Calculated properties

When an F atom (in a molecule with no bond to the surface; bonded to C; one of 3 alike) of intact adsorbed CHF3 on clean surface of InGaZnO4 in the amorphous phase (coverage 0.86 per nm²) is calculated with HSE06 ΔSCF on r2SCAN+rVV10 geometries (remark: its lab check passed, but had no case like this; one small patch, and a learned potential made the glass), the core-level F 1s binding energy (from the vacuum level of the adsorbate-free surface, calibrated to one measured line) is 694.28 eV. We ran LDA on the polar Pca2₁ phase of HfO2 with 18.8 cat.% Sm and compensating vacancies on 4.69% of O sites (stress-free, one quasi-random Hf26Sm6O61 cell, single domain, axis 1 the long one and 3 along the polarization as counted from fluorite) (remark: not checked against measurements; the polar phase is strongly distorted) and found that its piezoelectric constant d33 is -2.6 pm/V, its piezoelectric constant d31 is 1.0 pm/V, its piezoelectric constant d32 is 0.0 pm/V, its piezoelectric constant d15 is 3.1 pm/V, its piezoelectric constant d24 is 7.9 pm/V and its piezoelectric constant d33,f of a clamped film (along c) is -2.03 pm/V. We ran PBEsol on HSE06 geometries on a C-site vacancy neighboring a C-site vacancy in 4H-SiC (4H polytype, charge +1, spin 1/2, on the hexagonal site of C and the quasi-cubic site of C, about Cs symmetry, nucleus: C with 4 Si at 1.87 to 1.90 Å, 1.88 Å from the atom with the most spin, mean of 2 alike) and found that its isotropic ¹³C hyperfine coupling a is 4.94 MHz, its axial ¹³C hyperfine coupling b (A∥ = a + 2b) is 1.82 MHz and its net spin on the atom (in its Voronoi cell) is 0.018 electrons. When a T-phase (P4mm) PbTiO3 (001) layer between two grounded V (001) contacts (17 cation planes thick, ending in TiO2, bcc V strained to fit the film, abrupt single-domain model, at the interface that the polarization points toward) is calculated with r2SCAN+rVV10 (remark: not checked against measurements; the electrode is strained by up to 7.9%), the areal density of contacts from the film's O to the electrode's V is 13.3 per nm², the shortest length of contacts from the film's O to the electrode's V is 1.99 Å, the mean length of contacts from the film's O to the electrode's V is 1.99 Å, the areal density of contacts from the film's Ti to the electrode's V is 33.2 per nm², the shortest length of contacts from the film's Ti to the electrode's V is 2.71 Å and the mean length of contacts from the film's Ti to the electrode's V is 2.85 Å. When N-site P in 2H-AlN (charge +1, spin 1/2, about C3v symmetry, nucleus: Al with 3 N at 1.85 to 1.88 Å and 1 P at 2.22 Å, 2.22 Å from the atom with the most spin, mean of 3 alike) is calculated with PBEsol on HSE06 geometries (remark: the isotropic part lacks core polarization), the isotropic ²⁷Al hyperfine coupling a is -9.24 MHz and the axial ²⁷Al hyperfine coupling b (A∥ = a + 2b) is 1.35 MHz. We ran rev-vdW-DF2//r2SCAN+rVV10 on the reaction Ru(dmbd)(CO)3 → Ru(dmbd)(CO)2* + CO* (dissociative adsorption; dmbd = 2,3-dimethylbutadiene) on bare Ta(110) facet (1.23 nm² cell) (remark: not checked against measurements) and found that its adsorption energy before reaction (negative if bound) is -6.84 eV and its reaction energy (from the separated reactants to the product) is -7.20 eV. We ran RPBE//PBE0-D3(BJ) on the gas-phase reaction Ru(dmpd)2 → Ru(CH3C(CH2)CHC(CH2)CH2) + CH3C(CH2)CH2C(CH2)CH3 (dmpd: 2,4-dimethylpentadienyl) (remark: not checked against measurements) and found that its reaction enthalpy at 298 K is 301.4 kJ/mol. We ran scalar-relativistic PBE0 on the isolated neutral Cd–Pt diatomic system (lowest electronic state found, head-on collision, by centre-of-mass energy) (remark: not checked against measurements) and found that its distance of closest approach (at 300 eV) is 0.995 Å, its distance of closest approach (at 1000 eV) is 0.748 Å and its distance of closest approach (at 3000 eV) is 0.551 Å. When gaseous InMe(NH3) (name: ammine(methyl)indium) is calculated with ωB97M-V//ωB97X-D3(BJ) (remark: the ion is at best metastable), the In 5p share of the extra electron's orbital in the fragmented anion is 97 % and the root-mean-square radius of the extra electron's orbital in the fragmented anion is 2.9 Å. When the reaction Ru(cyclo[C(C(CH3)2)CHCHC(CH3)CHCH])(chd)* → Ru(chd)* + cyclo[C(C(CH3)2)CHCHC(CH3)CHCH]* on Ru(0001) (chd: 1,3-cyclohexadiene) is calculated with r2SCAN+rVV10//rev-vdW-DF2 (remark: this method puts whole depositions too far uphill; a bond is so stretched that an adsorbate may be little more than its pieces), the reaction energy (each species adsorbed separately) is -1.06 eV. We ran transition-state theory on r2SCAN+rVV10 (no better than guessing on published processes) on the initial uptake of dicarbonyl(methylcyclopentadienyl)(nitrosyl)molybdenum with no inhibitor on clean (110) surface of molybdenum in comparison with amorphous SiO2 bearing 4.1 OH per square nanometer (precursor at 10 Pa) (remark: this method missed its lab check on sticking probabilities; first steps on ideal surfaces, not a film's selectivity; one patch of a glass that a learned potential made; the slab has a lower form; this approach missed its lab check on selectivity; uptake on Mo(110) may be too high) and found that its log10 of the uptake rate on Mo(110) over that on SiO2 (150 °C) is 13.4, its log10 of the uptake rate on Mo(110) over that on SiO2 (250 °C) is 11.8 and its log10 of the uptake rate on Mo(110) over that on SiO2 (350 °C) is 10.7. When the reaction HCOO* → HCO* + O* on Ni(111) is calculated with optB88-vdW//rev-vdW-DF2 (remark: not checked against measurements), the reaction energy (each species adsorbed separately) is 0.35 eV. When gaseous Te(OMe)2 (name: dimethoxotellurium) is calculated with binary-encounter-Bethe (BEB) theory on Hartree-Fock orbitals with an ωB97M-V threshold (remark: not checked against measurements), the total electron-impact ionization cross section at 70 eV is 12.9 Å², the total electron-impact ionization cross section at 100 eV is 12.7 Å², the total electron-impact ionization cross section at 200 eV is 10.1 Å², the total electron-impact ionization cross section at 500 eV is 6.01 Å² and the total electron-impact ionization cross section at 1000 eV is 3.65 Å². We ran r2SCAN+rVV10 on the etch step (*Si)3SiF + HF(g) + HF(g) → (*Si)2SiF2 + *SiH + HF(g) (HF breaking the Si-Si back bond, with a second HF as the proton's relay) on Si(111) with a full layer of H, one on each top Si atom (1.15 nm² cell) (remark: this method missed its lab check on barriers) and found that its activation barrier (from the adsorbed state) is 1.88 eV, its transition-state energy (relative to the separated reactants) is 1.15 eV and its reverse barrier (from the adsorbed products) is 2.05 eV. We ran DD-RSH-CAM on interstitial Ti in CuAu-ordered GaAlAs2 (space group P-4m2) (an ordered alloy) (remark: a lower state may be missing; a less sure level; less sure for a partly filled d or f shell; this method missed its lab check) and found that its transition level above valence band (+2/+1) is 0.85 eV, its transition level below conduction band (+2/+1) is 1.18 eV, its transition level above valence band (+1/0) is 1.96 eV and its transition level below conduction band (+1/0) is 0.07 eV. When polar Pca2₁ Hf0.5Zr0.5O2 with cation-site fractions of 9.38% Ga and 9.38% V (stress-free, one quasi-random Hf13Zr13Ga3V3O64 cell) is calculated with LDA (remark: not checked against measurements), the Hill bulk modulus is 194 GPa and the Hill shear modulus is 78 GPa.